We ran DFT-PBEsol on a neutral Zr vacancy in ZrTa2C3 in P-3m1 (24-atom cell) and found that its DOS within ~0.4 eV of E_F is 0.261 states/eV per atom.
We ran PW91 on Al incorporated on the Sb sublattice (Al_Sb) in InPd₂Sb in P4/mmm, tetragonal (dopant: Al, 25%) and found that its DOS within ~0.4 eV of E_F is 0.343 states/eV per atom.
When Al₁₂W in Im-3, cubic is calculated with DFT-PBE, the DOS within ~0.4 eV of E_F is 0.314 states/eV per atom.
When IrRu in R-3m, rhombohedral is calculated with DFT-PBEsol, the DOS within ~0.4 eV of E_F is 0.903 states/eV per atom.
We ran DFT-PBEsol on a neutral Hf vacancy (V_Hf) (site 2 of 2) in Al₃CuHf₂ in Cm, monoclinic (supercell size: 36 atoms) and found that its DOS within ~0.4 eV of E_F is 0.413 states/eV per atom.
When neutral S on the Se site (S_Se) in MoTiS₂Se₂ in P-6m2, hexagonal (supercell size: 24 atoms) is calculated with r2SCAN+D3(BJ) (remark: doubtful), the DOS within ~0.4 eV of E_F is 0.310 states/eV per atom.
We ran PBE+D3(BJ) on Bi substituting for W in NbWO4 in P-6m2 (under +1.5% of biaxial strain in the (0001) plane, 1 in 4) (remark: doubtful) and found that its DOS within ~0.4 eV of E_F is 0.467 states/eV per atom.
We ran DFT-PBEsol on F incorporated on the N sublattice (F_N) (next to 2 Hf and 4 Zr) in Zr₅HfN₆ in C2/m, monoclinic (dopant: F, 8.33%) and found that its DOS within ~0.4 eV of E_F is 0.335 states/eV per atom.
We ran MS2 on GaLiAu in F-43m, cubic and found that its DOS within ~0.4 eV of E_F is 0.412 states/eV per atom.
When Sn₅Si₉ in Cm, monoclinic is calculated with DFT (LDA), the DOS within ~0.4 eV of E_F is 0.075 states/eV per atom.
We ran r2SCAN+rVV10 on the WN (10-10) surface in P6₃mc, hexagonal (5.0 Å thick) (remark: doubtful) and found that its DOS within ~0.4 eV of E_F is 0.747 states/eV per atom.
We ran DFT-PBEsol on Si incorporated on the Ge sublattice (Si_Ge) in VGe₃ in Pm-3n, cubic (dopant: Si, 8.33%) and found that its DOS within ~0.4 eV of E_F is 0.644 states/eV per atom, its electron spin polarization in an energy window around E_F is -19.01 %, its total spin moment m_s of the cell is 5.987 μB and its max. atomic spin moment m_s is 1.277 μB.
When Al₂Ga in P-3m1, trigonal is calculated with rSCAN (remark: doubtful), the DOS within ~0.4 eV of E_F is 0.295 states/eV per atom.
We ran DFT-r2SCAN on SnCa₂ in P6₃/mmc, hexagonal and found that its DOS within ~0.4 eV of E_F is 0.110 states/eV per atom.
We ran DFT-PBE on a neutral Pt vacancy (V_Pt) (4-fold site) in Pt₃Sc₂Si₂ in Pbam, orthorhombic (supercell size: 28 atoms) and found that its DOS within ~0.4 eV of E_F is 0.339 states/eV per atom.
When a 2D form of SnPbSe₃ is calculated with DFT (LDA), the DOS within ~0.4 eV of E_F is 0.361 states/eV per atom.